Calculated properties

Task: estimate the r2SCAN+rVV10 result for a surface Ge atom (bonded to 3 Ge, and to N of the adsorbate; 0.7 Å below the adsorbate-free surface's top heavy atom) beside intact adsorbed N2H4 on p(2×2) asymmetric-dimer reconstruction of clean Ge(100) (areal coverage of 0.78 per square nanometer).
Answer: shortest Ge–Ge bond length 2.46 Å, longest Ge–Ge bond length 2.56 Å and Ge–N bond length to the adsorbate 2.09 Å